Task: estimate the HSE06-D3(BJ)//r2SCAN+rVV10 with a CCSD(T) cluster correction result for the reaction O-InMe2* + MeOH → O-InMe(OMe)* + CH4 (co-reactant's ligand exchange; following O-H* + InMe3 → O-InMe2* + CH4; the grafted In is bonded to one O and one OH of the surface) on OH-terminated α-cristobalite SiO2(101) with 4.9 OH nm⁻² as single silanols (1.63 nm² surface cell) (remark: r2SCAN+rVV10 missed its lab check on barriers).
Answer: forward barrier from the adsorbed state 1.33 eV, energy of the activated complex with the isolated reactants taken as zero 0.47 eV and reverse barrier from the adsorbed products 1.55 eV

Q: What does HSE06-D3(BJ)//r2SCAN+rVV10 with a ωB97M-V cluster correction give for the etch step (*Si)2(*SiH)Si• + CH2F2(g) → (*Si)2(*SiH)SiF + CH2F(g) (the dangling bond taking F from CH2F2) on Si(100)-(2×1), with one H on each dimer atom (1.18 nm² cell) (remark: r2SCAN+rVV10 missed its lab check on barriers; semilocal DFT tends to lower or remove radicals' barriers)?
A: The forward barrier from the adsorbed state is 1.30 eV, the transition-state energy minus the sum of the isolated reactant energies is 1.12 eV, the reverse barrier from the adsorbed products is 1.93 eV and the effective activation energy E_a,eff (largest rise from any state to any subsequent state, desorption included) is 1.30 eV.